compound  case  method  remark  overall reaction energy per atom removed [eV]
fluorinated wurtzite ZnO(101̄0) with 11.9 F/nm²  reaction Zn* + 2 F* + 2 Al(CH3)3(g) → Zn vacancy + Zn(CH3)2(g) + 2 AlF(CH3)2(g) at a top Zn atom (originally bonded to 4 F and 1 O), 1.34 nm² cell  ωB97M-V//r2SCAN+rVV10  r2SCAN+rVV10 missed its lab check on which materials etch; the surface is metastable, as it has a lower form  0.15
(100) crystal plane of beta-phase ZrF₄, as a surface  reaction Zr* + 4 F* + 4 SiH4(g) → Zr vacancy + ZrH4(g) + 4 SiH3F(g) at a top Zr atom (originally bonded to 6 F), 1.54 nm² cell  rev-vdW-DF2//r2SCAN+rVV10  r2SCAN+rVV10 missed its lab check on which materials etch  7.72